DFT results

Calculations on a Fe-for-Ta substitution in SrGaTaO$_{5}$ (space group C2/c, #15) (growth conditions most conducive to defect formation) with r2SCAN with HSE06 band edges yield an E$_{f}$(q = +1, E$_{F}$ = E$_{VBM}$) of 0.89 eV.

Calculations on monoclinic Cr$_{3}$Te$_{4}$ with r2SCAN + SOC yield an anisotropy constant K of 0.51 MJ/m³, a MAE of 0.18 meV per magnetic atom, a μ₀H_a of 1.9 T, a magnetic hardness parameter of 1.18 and a theoretical maximum energy product of 91 kJ/m³.

With DFT (r2SCAN), we obtain for Cu2AuSi (space group Pmm2) a main component V$_{zz}$ of the EFG tensor at Au of -5.83 ×10²¹ V/m², an EFG asymmetry parameter η at the Au site of 0.53, an Au NQCC (absolute value) of 77.2 MHz and a highest ν$_{NQR}$(Au) of 40.3 MHz.

Calculations on the 193Ir Mössbauer spectrum of YTiIr (space group P4/nmm, #129) with DFT (r2SCAN) yield an iridium quadrupole splitting Δ of 0.69 mm/s, a main component V$_{zz}$ of the EFG tensor at Ir of 4.45 ×10²¹ V/m² and an EFG asymmetry parameter η at the Ir site of 0.00.

With r2SCAN+U, we obtain for CaV$_{4}$O$_{10}$ (space group Pmm2, #25) an average vibrational frequency of the calcium atoms of 209 1/cm and an average vibrational frequency of the vanadium atoms of 366 1/cm.

With DFT (r2SCAN), we obtain for HoAcO3 (space group Pnma) (remark: 4f levels left out) an E$_{form}$ (SOC) of -3.786 eV/atom.

Calculations on a pair made of As at a substitutional site and P at a substitutional site in cubic diamond (C) with hybrid DFT (HSE06) (remark: As_C–P_C(0) is lower with its parts further apart; As_C–P_C(-1) is lower with its parts further apart) yield a (0/-) thermodynamic transition level above the valence band edge of 5.25 eV and a (0/-) thermodynamic transition level below the conduction band edge of 0.05 eV.

Calculations on La$_{2}$RhPt$_{7}$Ge (space group Amm2, #38) with DFT (r2SCAN) yield a main component V$_{zz}$ of the EFG tensor at Rh of -2.32 ×10²¹ V/m² and an EFG asymmetry parameter η at the Rh site of 0.26.